HSE06-D3(BJ)//r2SCAN+rVV10 with a CCSD(T) cluster correction gives the etch step (*Si)GeF3 + H2O(g) → *SiH + GeF3(OH)(g) (H2O breaking the last Ge-Si back bond) on H-covered Si(111) with one adatom bound to each topmost Si (1.15 nm² cell) (remark: not checked against measurements) a pre-reaction adsorption energy (negative = favorable) of -0.23 eV, a reaction energy ΔEr (free reactants → free products) of 0.47 eV, a ΔE_rxn from isolated reactants to adsorbed products (before desorption) of 0.20 eV and a desorption energy of the gas-phase product of 0.27 eV.

rev-vdW-DF2//r2SCAN+rVV10 gives the reaction O-BCl2* + NH3 → O-BCl(NH2)* + HCl (co-reactant's ligand exchange; following O-H* + BCl3 → O-BCl2* + HCl; the grafted B is bonded to one O of the surface) on α-cristobalite SiO2(101) with 4.9 single silanols per nm² (1.63 nm² cell) (remark: not checked against measurements) an adsorption energy prior to reaction, negative for binding of -1.47 eV and a ΔE_rxn from the separated reactants to the separated products, at the most favourable site found of -0.45 eV.